M11-L gives rhombohedral BaBiF6 [R-3m] (pressurized to 2 GPa) an electronic density of states near the Fermi level (within about 0.2 eV) of 0.481 states/eV per atom. GGA-PBEsol predicts that rhombohedral Ti4C3O [R-3m] has a formation energy of -1.4 eV per atom. SevenNet-l3i5 (machine-learned potential) predicts that infinite-layer SrCuO2 [P4/mmm] has an elastic tensor component C44 of 45.01 GPa, a VRH Poisson's ratio of 0.267, a vL (polycrystal) of 5.841 km/s, a vt (polycrystal) of 3.295 km/s and a θD from elastic constants of 457.7 K. SevenNet-l3i5 (machine-learned potential) predicts that orthorhombic Sc2MnCuSn4 [Amm2] has a volume per atom of 21 Å³/atom. r²SCAN predicts that orthorhombic ordered Mg0.4Zn0.6Se [Imm2] has a calculated Eg^dir of 2.317 eV. SevenNet-l3i5 (machine-learned potential) gives ZnIrF6 [R-3] a formation energy of -1.8 eV per atom. HSE predicts that CuAl8 [I4/mmm] (remark: without LO-TO splitting) has a highest-frequency Γ mode without LO–TO splitting of 312 cm⁻¹. HSE06+D3(BJ) gives triclinic C14N2H6SeS [P1] a calculated Eg^dir of 2.322 eV. PET-OMat-S (machine-learned potential) gives monoclinic BaSrCdLaTe4 [P2/m] a formation energy of -1.3 eV per atom. r²SCAN gives triclinic Al3GaP4S12Se4 [P1] (under biaxial strain of +1% in the (001) plane, other dimensions fixed) a directionally averaged hole effective mass (harmonic mean) of 1.003 m0, a strain-induced change in total energy of 0.831 meV/atom and a mean in-plane stress (negative in compression) of 0.650 GPa. TM predicts that LuAuAg [I4mm] has a volume per atom of 19 Å³/atom. GGA-PBEsol predicts that tetragonal URh2Si2 [I4/mmm] (under biaxial strain of +3.6% in the (110) plane, other dimensions fixed) has a net magnetic moment μ of 0.0 Bohr magnetons per atom. r²SCAN gives Nb5Ag2 [I4/mmm] an a-axis length of 3.361 Å, a unit cell dimension c of 22.11 Å, a ρ_calc of 9.047 g/cm^3, a mean nearest-neighbor separation of 2.810 Å, a min. Ag–1NN distance of 2.804 Å and a largest Ag–ligand distance in the first coordination shell of 3.361 Å. HSE gives monoclinic Ti10PdPt [C2/m] a volume per atom of 16 Å³/atom. GGA-PBEsol gives trigonal CuScSe2 [P3m1] a formation energy of -1.1 eV per atom. r²SCAN gives orthorhombic PdNi3B2 [Fmm2] (uniaxial [100] strain of -1%) an electronic density of states near the Fermi level (within about 0.2 eV) of 0.562 states/eV per atom, a strain-induced change in total energy of 0.810 meV/atom and a σ (uniaxial, tension positive) of -2.511 GPa.